Simulation summary

Formula, Symmetry, Case, Method, Remark, Result
diamond cubic Si, Fd-3m, "vacancy of Si next to interstitial H, charge +1, C3v symmetry, local vibrational mode: the 2nd highest of 2, a bend or wag of H across its bond to Si, 2-fold degenerate", HSE06 at r2SCAN's lattice, -, harmonic wavenumber for a supercell of 64 lattice sites with single-k-point sampling 615 1/cm
α-cristobalite SiO2(101) with 4.9 single silanols per nm², -, "band of the umbrella of CH3 bonded to In (2 modes per cell) at the reacting site after the step O-H* + InMe3 → O-InMe2* + CH4, 1.6 nm² cell", r2SCAN+rVV10, such values missed their lab check in r2SCAN+rVV10; the product may have lower forms, intensity-weighted average harmonic wavenumber 1190 1/cm; harmonic band position after H → D exchange 917 1/cm